| Formula | Space group | Case | Method | Remark | Result |
|---|---|---|---|---|---|
| As2OS2 | P1 | sheet, 2 layers | HSE06+D3 | doubtful | directional harmonic mean hole mass ⟨1/m_h*⟩⁻¹ 1.801 m_0 |
| FeTi3S6 | P-31c | neutral Fe self-interstitial, 40-atom supercell | r²SCAN | - | electronic density of states near the Fermi level (within about 0.4 eV) 0.510 states/eV per atom; near-E_F spin polarization -50.83 %; net μ_spin per cell 17.91 Bohr magnetons; maximum local spin moment 3.436 Bohr magnetons |
| Ni5Co5Y2 | Pmmm | Pt substitutional on Ni (next to 4 Co and 4 Ni), 1 in every 10 substituted | r²SCAN | - | electronic density of states near the Fermi level (within about 0.4 eV) 0.784 states/eV per atom; near-E_F spin polarization -61.10 %; net μ_spin per cell 20.36 Bohr magnetons; maximum local spin moment 1.919 Bohr magnetons |
| Bi3Sr5 | P6_3/mcm | La substitutional on Sr (14-fold site), 1 in every 20 substituted | r²SCAN | doubtful: a missing or small moment may come from starting with too little spin, or none | electronic density of states near the Fermi level (within about 0.4 eV) 0.310 states/eV per atom |
| NbEuBa2O6 | I4/m | neutral O vacancy (6-fold site), 30-atom supercell | r²SCAN | doubtful: the run may have ended in a false, metastable or unconverged electronic or spin state | electronic density of states near the Fermi level (within about 0.4 eV) 0.429 states/eV per atom; maximum local spin moment 6.395 Bohr magnetons |
| Ga2IrRuSr | I-4m2 | - | r²SCAN | - | electronic density of states near the Fermi level (within about 0.2 eV) 0.651 states/eV per atom |
| M-type hexaferrite Fe12SrO19 | - | neutral Fe vacancy (site 1 of 5), 64-atom cell, chemical potentials of the pure elements | BEEF-vdW | doubtful: it includes the strain energy of another functional's geometry | E_f 0.02 eV |
| Hf10VSnSb4 | C2 | - | BEEF-vdW | - | electronic density of states near the Fermi level (within about 0.4 eV) 0.823 states/eV per atom |
| Mn2PtNi9 | Cmmm | neutral N interstitial, 24-atom cell | GGA-PBEsol | - | max. displacement of host atoms 0.086 Å |
| Cu2MgSbS4 | I-42m | Li substitutional on Cu, 1 in every 8 substituted | r²SCAN | - | substitution energy -1.79 eV |
| CdLiBO3(001) | P-1 | d_slab = 11.0 Å | r²SCAN+D4 | - | VBM depth below vacuum 6.18 eV |
| In4Pd5Hf | P4/mmm | - | PET-OMat-S (machine-learned potential) | - | lowest zone-center optical phonon frequency (negative if imaginary) 32.49 cm⁻¹ |